Within PBEsol, Ca₂NiO₄ in No. 139 (magnetic moments reversed on every other (110) plane) is found to have a theoretical band gap E_g of 0.0 eV. SrGaAlS₄ in No. 125 was studied in GW (G0W0 from r2SCAN), where its theoretical band gap E_g equals 4.5 eV. CdHg3Zn3Te7 in R3m (-1.2% biaxial strain in the (0001) plane) was studied in BLYP+D3(BJ) (remark: doubtful: the gap is so narrow that the bands may be crossed or inverted), where its theoretical band gap E_g equals 0.0 eV. MoN in No. 194 (sheared by +3% between the [0001] and [11-20] axes) was studied in HSE06, where its theoretical band gap E_g equals 0.0 eV. Measurements on unstrained MoN (phase not stated) find a band gap of 0 eV (a metal, no gap). pyrolusite (MnO₂) was studied in SCAN, where its theoretical band gap E_g equals 0.5 eV. As measured, MnO2 (P42/mnm) has a band gap of 0.26 eV (β). Sr₂Al₂O₅ in No. 71 was studied in r2SCAN, where its theoretical band gap E_g equals 2.8 eV. Within mBJ, Sn2AlTaO6 in R-3 is found to have a theoretical band gap E_g of 2.6 eV. IrSi in No. 14 (biaxially strained by -1.2% in the (001) plane) was studied in r2SCAN, where its theoretical band gap E_g equals 0.0 eV. CsHP₂MoO₉ in No. 14 was studied in HSE06, where its theoretical band gap E_g equals 4.8 eV. Ba₂SrZr₂TiO₉ in No. 164 (in the Ba₂SrZr₂PbO₉ lattice) was studied in HSEsol, where its theoretical band gap E_g equals 3.8 eV. Within PBEsol+D3(BJ), orthorhombic SiS₂ in No. 72 (-1% [001] uniaxial strain) is found to have a theoretical band gap E_g of 2.8 eV. Within SG4, Sn5Ge10C in P3m1 is found to have a theoretical band gap E_g of 0.0 eV.